When LaYH2O4 in Pm is calculated with MACE-MPA-0 (machine-learned potential), the formation energy is -2.77 eV atom⁻¹.

When PbHg₂Se₂Te in Immm is calculated with PBEsol, the formation energy is -0.19 eV atom⁻¹.

We ran PBE on ordered Ta₀.₂Nb₀.₈N in P6̄m2 (remark: doubtful: it includes the strain energy of another functional's geometry) and found that its formation energy is -1.16 eV atom⁻¹.

When Sn₂CdZnPbS₅ in I4mm is calculated with PET-OMAD-S (machine-learned potential), the formation energy is -0.48 eV atom⁻¹.

When ordered AlP₀.₂₅As₀.₅Sb₀.₂₅ in Pmm2 is calculated with PET-OMAD-S (machine-learned potential), the formation energy is -0.37 eV atom⁻¹.

When B₃N₂As in C2/m is calculated with LDA, the formation energy is -0.78 eV atom⁻¹.

When ordered Zr₀.₅Hf₀.₅N in P6̄m2 is calculated with r²SCAN+rVV10 (remark: doubtful: it includes the strain energy of another functional's geometry), the formation energy is -2.04 eV atom⁻¹.

We ran PET-OMat-S (machine-learned potential) on Co3Ni4Cu in P4mm and found that its formation energy is 0.03 eV atom⁻¹.

When Ta₂PdP₃F₃ in Cm is calculated with PBE+D3(BJ), the formation energy is -1.13 eV atom⁻¹.

We ran PET-OMat-S (machine-learned potential) on VTaC in P3m1 and found that its formation energy is -0.52 eV atom⁻¹.

When Zr3TiN2 in Imma (Imm2 order) is calculated with LDA, the formation energy is -1.67 eV atom⁻¹.

We ran PBE on Co₃Ca₄BC₄ in C2/m and found that its formation energy is -0.04 eV atom⁻¹.

We ran PBEsol on Co₆WTi in P6̄m2 and found that its formation energy is -0.23 eV atom⁻¹.

When Nb₂TaTiN₄ in P4/mmm is calculated with optB86b-vdW, the formation energy is -1.29 eV atom⁻¹.

When ZrWN₂ in Pmma is calculated with PET-OMat-S (machine-learned potential), the formation energy is -0.82 eV atom⁻¹.

We ran PET-OMat-S (machine-learned potential) on V₂C in Fd3̄m and found that its formation energy is -0.44 eV atom⁻¹. Experiment gives V2C (phase not stated) a formation enthalpy of -35.4 kcal/mol, or -0.512 eV/atom (298 K).

We ran PW91 on LiSrLaHf3O9 in P3m1 (remark: doubtful: it includes the strain energy of another functional's geometry) and found that its formation energy is -3.25 eV atom⁻¹.

When AlScHf2O7 in C2 is calculated with PBEsol, the formation energy is -3.39 eV atom⁻¹.

When MoWTaN₃ in P3m1 is calculated with PET-MAD-S 1.6 (machine-learned potential), the formation energy is -0.63 eV atom⁻¹.

When SrPtGe3 in I4mm is calculated with PET-OMat-S (machine-learned potential), the formation energy is -0.63 eV atom⁻¹.

We ran PBE on MgCuAsBr in P4/mmm and found that its formation energy is -0.27 eV atom⁻¹.

When ordered Ga₀.₂₅Al₀.₇₅N in Cc is calculated with SCAN (remark: doubtful: it includes the strain energy of another functional's geometry), the formation energy is -1.44 eV atom⁻¹.

We ran WC on InF₃ in Fm3̄m and found that its formation energy is -2.12 eV atom⁻¹. When InF3 (R-3c) is measured, the formation enthalpy is -1189 kJ/mol.

When Eu2Ni7In16 in Cmmm is calculated with PBE+U, the formation energy is -0.19 eV atom⁻¹.